Simulation summary

* UWC2 (Pnma), (001) surface, 16.5 Å film: r2SCAN+D3(BJ) work function Φ 4.89 eV
* Rh-Pt compound Rh₅Pt₂ (#139), (001) surface plane, 13.4 Å thin film: DFT (PBEsol) work function Φ 5.66 eV
* V8Mo3 (C2/m), (110) surface, 7.9 Å film: DFT (PBEsol) work function Φ 4.11 eV
* BaRh2GeP, (100) film, about 8 Å thick, with Co for the outermost Rh: GAM work function Φ 3.54 eV
* Sc-Hf-Ni compound ScHfNi (#62), (001) surface plane, 11.4 Å thin film: mBEEF work function Φ 3.05 eV
* Ti-Au-Zn compound TiAu₃Zn₂ (#123), (110) surface plane, 6.5 Å thin film: HSE06 hybrid DFT work function Φ 4.46 eV
* Be-Hf compound Be₂Hf (#191), (112̄0) surface plane, 3.8 Å thin film: HSE06 hybrid DFT work function Φ 4.24 eV
* La-Ni-Sn compound La₆NiSn₂ (#225), (111) surface plane, 17.6 Å thin film: HSE06 hybrid DFT work function Φ 2.69 eV
* Sr-Ca-Pt-Au compound SrCaPtAu (#216), (110) surface plane, 10.2 Å thin film: DFT-LDA work function Φ 2.80 eV
* LaPd4In2, (101) film, about 9 Å thick (on the ordered crystal's own axes): HSE06 hybrid DFT work function Φ 4.34 eV
* elemental iron, (0001) film, thickness ~8 Å, In replacing the outermost Fe atoms: DFT (PBEsol) work function Φ 2.89 eV
* Au7Ag2In2 (C2/m), (110) surface, 18.6 Å film: HSE06 hybrid DFT work function Φ 4.37 eV